Calculated properties

Within GGA-PBEsol, randomly placed Zn atoms on Ir sites in Ir (Fm-3m) (2.9 per 100 lattice sites) is found to have a typical spacing from one zinc atom to the closest other zinc atom of 4.48 angstrom, a typical separation of Zn from its nearest Ir neighbour of 2.70 angstrom and a typical spacing from one iridium atom to the closest other iridium atom of 2.70 angstrom.